Calculated properties

Crystal	Symmetry	Method	Quadrupole coupling size (In) [MHz]	Highest NQR line (In) [MHz]
Nb₆ZnIn	Cmmm	DFT-r2SCAN	63.9	10.5